Simulation summary

CO2 (Pa-3) by r2SCAN+rVV10 => density 1.81 g/cm3, ΔE vs. competing phases -217 meV/atom, crystal binding energy relative to isolated atoms 5.85 eV atom⁻¹; vs experimental value: density 1560 kg/m³, or 1.56 g/cm³ (dry ice)
NiTi4V7O28 (R3) by r2SCAN => density 2.77 g/cm3, ΔE vs. competing phases 79 meV/atom, crystal binding energy relative to isolated atoms 5.91 eV atom⁻¹
Y2ReAl3 (P6_3/mmc) by r2SCAN+rVV10 => density 6.36 g/cm3, ΔE vs. competing phases -2 meV/atom, crystal binding energy relative to isolated atoms 5.15 eV atom⁻¹, DOS at E_F 0.39 per eV per atom
La4Ti9Si4O30 (C2/m) by r2SCAN => density 4.73 g/cm3, ΔE vs. competing phases -14 meV/atom, crystal binding energy relative to isolated atoms 6.83 eV atom⁻¹, DOS at E_F 0.04 per eV per atom
LiMgIrAl (F-43m) by r2SCAN => density 7.20 g/cm3, ΔE vs. competing phases 22 meV/atom, crystal binding energy relative to isolated atoms 4.09 eV atom⁻¹, DOS at E_F 0.31 per eV per atom
CuSn12Si16P3 (P1) by r2SCAN => density 4.27 g/cm3, ΔE vs. competing phases 179 meV/atom, crystal binding energy relative to isolated atoms 3.87 eV atom⁻¹
MoGe2 (Pnma) by PBEsol => density 8.63 g/cm3, ΔE vs. competing phases -130 meV/atom, DOS at E_F 0.13 per eV per atom; vs experimental value: MoGe2 (β, MoSi2 type, I4/mmm): density 8.91 g/cm³ (calculated from X-ray cell)
Mo4Al (I4/m) by r2SCAN => density 8.85 g/cm3, ΔE vs. competing phases 83 meV/atom, crystal binding energy relative to isolated atoms 5.34 eV atom⁻¹, DOS at E_F 0.54 per eV per atom
TiS (P63/mmc) by PBEsol => density 4.65 g/cm3, ΔE vs. competing phases 50 meV/atom, DOS at E_F 0.64 per eV per atom; vs experimental value: density 4.57 g/cm³ (x-ray)
ScSbS3 (P21/m) by r2SCAN => density 3.61 g/cm3, ΔE vs. competing phases 46 meV/atom, crystal binding energy relative to isolated atoms 4.29 eV atom⁻¹
LiSbSe2 (I4_1/amd) by r2SCAN+rVV10 => density 5.23 g/cm3, ΔE vs. competing phases 0 meV/atom, crystal binding energy relative to isolated atoms 3.16 eV atom⁻¹, DOS at E_F 0.03 per eV per atom
Zn3BeO4 (I-42m) by r2SCAN+rVV10 => density 5.44 g/cm3, ΔE vs. competing phases 35 meV/atom, crystal binding energy relative to isolated atoms 4.49 eV atom⁻¹
YCo3Ni2 (P6/mmm) by r2SCAN => density 7.79 g/cm3, ΔE vs. competing phases 47 meV/atom, crystal binding energy relative to isolated atoms 4.73 eV atom⁻¹, DOS at E_F 0.85 per eV per atom
Cu (Fm-3m) by PBEsol => density 9.33 g/cm3, ΔE vs. competing phases 0 meV/atom, DOS at E_F 0.30 per eV per atom; vs experimental value: density 8.96 g/cm³ (fc cubic, 293 K)
La8MnIr24Ga15 (Cmm2) by r2SCAN => density 13.38 g/cm3, ΔE vs. competing phases 6 meV/atom, crystal binding energy relative to isolated atoms 5.91 eV atom⁻¹, DOS at E_F 0.59 per eV per atom
BaMg3Ga2 (C2/m) by r2SCAN => density 3.78 g/cm3, ΔE vs. competing phases 9 meV/atom, crystal binding energy relative to isolated atoms 2.46 eV atom⁻¹, DOS at E_F 0.43 per eV per atom
LiTbS2 (R-3m) by rev-vdW-DF2 => density 4.73 g/cm3, ΔE vs. competing phases -27 meV/atom
SrCoRuO5 (C2/c) by r2SCAN+U => density 5.29 g/cm3, ΔE vs. competing phases 37 meV/atom
Sr3La(CN2)2F5 (Cm) by r2SCAN+rVV10 => density 4.51 g/cm3, ΔE vs. competing phases -12 meV/atom, crystal binding energy relative to isolated atoms 5.92 eV atom⁻¹
Ba2SrMoO6 (P2_1/c) by r2SCAN => density 5.83 g/cm3, ΔE vs. competing phases -16 meV/atom, crystal binding energy relative to isolated atoms 5.72 eV atom⁻¹
Ca7Ag16GaTe16 (P-3m1) by HSEsol => density 6.49 g/cm3, ΔE vs. competing phases 26 meV/atom
Ti6AuSn (Pm-3) by r2SCAN => density 7.31 g/cm3, ΔE vs. competing phases 10 meV/atom, crystal binding energy relative to isolated atoms 4.70 eV atom⁻¹, DOS at E_F 0.61 per eV per atom
CeCoGe (P4/nmm) by PBEsol => density 8.19 g/cm3, ΔE vs. competing phases 65 meV/atom, DOS at E_F 1.69 per eV per atom
La4YIrSb2 (Pnma) by r2SCAN => density 7.34 g/cm3, ΔE vs. competing phases -2 meV/atom, crystal binding energy relative to isolated atoms 5.10 eV atom⁻¹, DOS at E_F 0.73 per eV per atom
Hg7In32IrSe24 (P1) by r2SCAN+rVV10 => density 6.58 g/cm3, ΔE vs. competing phases 105 meV/atom, crystal binding energy relative to isolated atoms 2.94 eV atom⁻¹, DOS at E_F 0.10 per eV per atom
MnFe3Ga2 (C2/c) by r2SCAN => density 7.97 g/cm3, ΔE vs. competing phases 76 meV/atom, crystal binding energy relative to isolated atoms 3.90 eV atom⁻¹, DOS at E_F 0.38 per eV per atom
LaAl2Si2 (P-3m1) by r2SCAN+rVV10 => density 3.82 g/cm3, ΔE vs. competing phases -2 meV/atom, crystal binding energy relative to isolated atoms 4.73 eV atom⁻¹, DOS at E_F 0.36 per eV per atom
GdScO3 (Pnma) by r2SCAN => density 6.64 g/cm3, ΔE vs. competing phases -6 meV/atom, crystal binding energy relative to isolated atoms 7.11 eV atom⁻¹; vs experimental value: density 6.638 g/cm³ (perovskite, from unit-cell volume)
CsTbCdTe3 (Cmcm) by HSE06+D3 => density 6.24 g/cm3, ΔE vs. competing phases -21 meV/atom; vs experimental value: density 5.883 g/cm³ (orthorhombic, calculated from X-ray cell)
scheelite-type NaDyW2O8 (I-4) by r2SCAN => density 7.49 g/cm3, ΔE vs. competing phases -25 meV/atom
Ti4CrBi2 (I4/mcm), no spin by r2SCAN => density 7.82 g/cm3, crystal binding energy relative to isolated atoms 4.05 eV atom⁻¹, DOS at E_F 0.311 per eV per atom
YCl (R-3m) by rev-vdW-DF2 => density 3.75 g/cm3, DOS at E_F 0.87 per eV per atom